DFT results

Compound & Symmetry & Case & Theory & Remark & Result & experimental value \\
\hline
Pd$_5$B$_2$(3 1 1) surface & C2/c & - & r2SCAN meta-GGA & - & surface energy γ 1.63 J m⁻² & - \\
Ag$_{16}$Cd$_7$MoSi$_8$O$_{32}$ & P1 & - & r2SCAN meta-GGA & - & maximum local magnetic moment 1.04 Bohr magnetons; J$_s$ 0.00 T; energy of the lowest non-ferromagnetic order relative to the ferromagnetic state -3 meV per magnetic atom & - \\
hexagonal InN & - & - & r2SCAN meta-GGA & - & density ρ 6.86 g/cm³; energy of cohesion 3.69 eV per atom & density = 6.88 g/cm³ (wurtzite, 300 K), cohesive energy = 3.86 eV per atom (heats of formation) \\
Pb$_{15}$ZnO$_{16}$ & Cm & - & HSE06+D3 & - & net magnetic moment μ 0.00 Bohr magnetons per atom & - \\
CuFeO(PO$_4$) & Pnma & - & r2SCAN+U & - & shear modulus of elasticity 60 GPa; modulus of elasticity 159 GPa & - \\
La5Th3N8 & R-3m & - & r2SCAN meta-GGA & - & computed electronic band gap 0.00 eV & - \\
TaPdTe5 & Cmcm & - & r2SCAN+rVV10 & - & net magnetic moment μ 0.00 Bohr magnetons per atom & - \\
ZrWO$_4$ & I4$_1$/amd & - & r2SCAN+U & - & density ρ 8.87 g/cm³; energy above the convex hull of competing phases 42 meV atom⁻¹ & - \\
Pd$_4$SnSb & Pnma & - & r2SCAN meta-GGA & - & bulk elastic modulus 141 GPa & - \\
Y$_3$RuGe$_3$(2 0 $\bar{1}$) surface & C2/m & - & r2SCAN meta-GGA & - & work function φ 2.73 eV & - \\
Ti$_5$O$_2$ & C2/c & He interstitial & r2SCAN meta-GGA & - & binding energy for single-He insertion -2.87 eV; V(host + one He atom) − V(host) 4.7 Å³; ΔM$_{tot}$ of the cell on adding one He atom 0.00 Bohr magnetons & - \\
half-Heusler MgAuSn & F-43m & - & r2SCAN meta-GGA & - & net magnetic moment μ 0.00 Bohr magnetons per atom & - \\
MnCo$_4$ & I4/m & - & r2SCAN meta-GGA & - & formation energy E$_f$ of the most favorable swap defect between two different elements -0.02 eV & - \\
GaTcSc4 & No. 216 & - & r2SCAN meta-GGA & - & density ρ 4.72 g/cm³; energy above the convex hull of competing phases 50 meV atom⁻¹; energy of cohesion 4.53 eV per atom; density of states at the Fermi level 0.70 per eV per atom & - \\
KNaSmNbO$_5$ & P4/nmm & - & r2SCAN meta-GGA & - & average volume per atom 14.8 Å³/atom & - \\
Hf4Pt2In5 & P2/m & - & r2SCAN meta-GGA & - & enthalpy of formation -0.56 eV per atom & - \\
FeCo$_3$Ga$_2$(1 0 3) surface & P4/mmm & - & r2SCAN meta-GGA & - & work function φ 4.70 eV & - \\
Pd3Ag & I4/mmm & (001) surface & r2SCAN meta-GGA & - & surface energy γ 1.56 J m⁻² & - \\
YMnIr & Imma & - & r2SCAN+rVV10 & - & net magnetic moment μ 0.00 Bohr magnetons per atom & - \\
Na$_5$GeAs$_3$(1 0 $\bar{2}$) surface & P2$_1$/c & - & the study of adsorption in HSE06 (starting from r2SCAN's structures) & at this coverage & E$_{ads}$(H) from HSE06 0.74 eV; E$_{ads}$(H) − E$_{ads}$(S) (HSE06) 1.55 eV & - \\
Sc$_2$AsS(10$\bar{1}$3) surface & P6$_3$/mmc & - & r2SCAN meta-GGA & - & surface energy γ 1.15 J m⁻² & - \\
Tl$_3$LaO$_6$ & Ia$\bar{3}$ & - & r2SCAN meta-GGA & - & average volume per atom 15.8 Å³/atom & - \\
HfIn & P4/mmm & - & r2SCAN+rVV10 & - & density ρ 11.56 g/cm³; energy above the convex hull of competing phases -19 meV atom⁻¹; energy of cohesion 4.95 eV per atom; density of states at the Fermi level 0.53 per eV per atom & - \\
HfTiW4 & F-43m & - & DFT (PBEsol) & - & bulk elastic modulus 231 GPa & - \\